Computed values

We ran DFT-PBE on Cu3PBi (Pmm2) and found that its density of states within about 0.2 eV of the Fermi level is 0.372 states/eV per atom.

When intermetallic NiCu (Pmmn) is calculated with DFT (LDA) (remark: doubtful), the density of states within about 0.4 eV of the Fermi level is 0.989 states/eV per atom and the spin polarisation near the Fermi level is -16.03 %.

When TiMoCoAl5 (P4/mmm) (+1.5% uniaxial strain along [100]) is calculated with DFT (LDA), the volume is 14.0 Å³ per atom.

When Ag2NiSn (Pmn21) is calculated with DFT-PBE, the density of states within about 0.2 eV of the Fermi level is 0.464 states/eV per atom.

When the lithium bismuth chloride Li2BiCl5 (I4/m) is calculated with SevenNet-l3i5+D3(BJ) (machine-learned potential), the shear modulus (Hill average) is 10.33 GPa, the Young's modulus (Hill average) is 26.77 GPa, the elastic constant C11 is 39.80 GPa, the elastic constant C12 is 7.67 GPa, the elastic constant C13 is 8.36 GPa and the elastic constant C33 is 77.08 GPa.

When the cadmium indium telluride CdIn2Te4 (Fmm2) is calculated with RPBE (remark: doubtful: it includes the strain energy of another functional's geometry), the energy relative to the I-4 order is 4.523 meV/atom.

We ran WC on intermetallic PtCu2 (I4/mmm) and found that its density of states within about 0.2 eV of the Fermi level is 0.389 states/eV per atom and its mean Fermi velocity is 7.626 10⁵ m/s.

When a 2D slab of In2TaNbP4I4 is calculated with DFT (LDA) (remark: doubtful: it includes the strain energy of another functional's geometry), the formation energy is -0.24 eV per atom.

When HfW2MoN4 (P-6m2) is calculated with MS2, the density of states within about 0.2 eV of the Fermi level is 0.386 states/eV per atom.

We ran DFT-PBEsol on the hafnium zirconium titanium oxide HfZrTi2O8 (Pmm2) (remark: without LO-TO splitting) and found that its highest zone-center phonon frequency is 685 cm⁻¹.

We ran DFT-r2SCAN on the tin iron germanide SnFeGe (Ima2) (magnetic moments reversed on every other (001) plane) (remark: doubtful: it includes the strain energy of another functional's geometry) and found that its energy relative to the ferromagnetic start is -67.08 meV per Fe atom.

We ran DFT-r2SCAN on the tantalum vanadium molybdenum oxide TaVMoO8 (Cm) (ε_[001] = -1%, uniaxial) and found that its volume is 13.3 Å³ per atom.